## GdTiO$_3$ (space group Pnma, #62)
r²SCAN+U results
bulk modulus: 188 GPa